## polar orthorhombic ZrO2 (space group 29) with cation-site Ca at 6.25% and compensating O vacancies on 3.12% of the O sublattice, polar-phase (111) in-plane lattice, ε∥ = 0%, this phase in its lowest-energy epitaxial orientation, single quasirandom Zr30Ca2O62 supercell
r2SCAN+rVV10 results
remark: not checked against measurements; the polar phase is strongly distorted; the best-oriented polar phase is strongly distorted
energy relative to the polar o-phase (Pca2_1) film: 0.0 meV per formula unit

## tetragonal polymorph of Hf0.5Zr0.5O2 (P42/nmc), polar-phase (101) in-plane lattice, ε∥ = +3%, this phase in its lowest-energy epitaxial orientation, single quasirandom Hf16Zr16O64 supercell
HSE06 on r2SCAN+rVV10 geometries results
remark: the same calculation in r2SCAN+rVV10 missed its lab check; the tetragonal cell is distorted, and is tetragonal only on average
energy relative to the polar o-phase (Pca2_1) film: 11.5 meV per formula unit

## polar orthorhombic (Pca21) Hf0.5Zr0.5O2 with Er on 6.25% of the cation sites and compensating vacancies on 1.56% of the O sites, clamped to the polar phase's (001) plane at 0% biaxial strain, in its own lowest orientation, one quasi-random Hf15Zr15Er2O63 cell
r2SCAN+rVV10 results
remark: not checked against measurements
energy relative to the polar o-phase (Pca2_1) film: 0.0 meV per formula unit

## baddeleyite-type (P21/c) ZrO2 with 3.12% of O sites left empty and no charge compensation of the vacancies, sharing the in-plane lattice of the polar phase's (111) film at +2% biaxial strain, in the orientation where its own energy is lowest, Zr32O62 computational cell
r2SCAN+rVV10 results
remark: not checked against measurements
energy relative to the polar o-phase (Pca2_1) film: -7.5 meV per formula unit